{"compound": "orthorhombic Ca8Bi3PO2", "space_group": "Amm2, no. 38", "method": "MACE-MPA-0 (machine-learned potential)", "remark": "without LO-TO splitting", "highest Γ-point phonon frequency [cm⁻¹]": 351}
{"compound": "tetragonal Sr4PBiO", "space_group": "I4mm, no. 107", "method": "MACE-MPA-0+D3(BJ) (machine-learned potential)", "remark": "without LO-TO splitting", "highest Γ-point phonon frequency [cm⁻¹]": 302}
{"compound": "Ca2MnSbO6", "space_group": "C2/m", "method": "GGA-PBEsol", "remark": "not the ground state; without LO-TO splitting", "highest Γ-point phonon frequency [cm⁻¹]": 713}
{"compound": "orthorhombic TiSi", "space_group": "Cmmm, no. 65", "system": "+1.5% uniaxial strain along [001]", "method": "MACE-MPA-0 (machine-learned potential)", "remark": "without LO-TO splitting", "highest Γ-point phonon frequency [cm⁻¹]": 363}
{"compound": "VFeCoPd", "space_group": "Pmmm", "method": "r²SCAN", "remark": "doubtful; without LO-TO splitting", "highest Γ-point phonon frequency [cm⁻¹]": 256}
{"compound": "trigonal Be3ZnS2Te2", "space_group": "P3m1, no. 156", "method": "GGA-PBEsol", "remark": "without LO-TO splitting", "highest Γ-point phonon frequency [cm⁻¹]": 603}
{"compound": "tetragonal Ti3Ru2Al", "space_group": "P4/mmm, no. 123", "method": "PET-OMat-S (machine-learned potential)", "remark": "without LO-TO splitting", "highest Γ-point phonon frequency [cm⁻¹]": 329}
{"compound": "Fe2Ru9Cu", "space_group": "P4/mmm", "method": "PET-OMat-S (machine-learned potential)", "remark": "without LO-TO splitting", "highest Γ-point phonon frequency [cm⁻¹]": 238}
{"compound": "monoclinic LiBi4Nb3O14", "space_group": "C2/c, no. 15", "method": "GGA-PBEsol", "remark": "without LO-TO splitting", "highest Γ-point phonon frequency [cm⁻¹]": 832}
{"compound": "SrMg2Cu2", "space_group": "I4/mmm", "method": "HSE", "remark": "without LO-TO splitting", "highest Γ-point phonon frequency [cm⁻¹]": 242}
{"compound": "tetragonal SrCuAsF", "space_group": "P4/nmm, no. 129", "method": "PET-MAD-S 1.6 (machine-learned potential)", "remark": "without LO-TO splitting", "highest Γ-point phonon frequency [cm⁻¹]": 314}
{"compound": "cubic TaCo4Au", "space_group": "F-43m, no. 216", "method": "EAM (force field)", "remark": "without LO-TO splitting", "highest Γ-point phonon frequency [cm⁻¹]": 415}